Formula & Space group & Theory & max. spin moment in a sphere (excl. Nd-4f moments) [Bohr magnetons] & E(best non-AM order) − E(best AM order) [meV per magnetic atom] \\
\hline
orthorhombic NdEuCuS3 & Pnma & DFT (r2SCAN) & 6.80 & -1.3 \\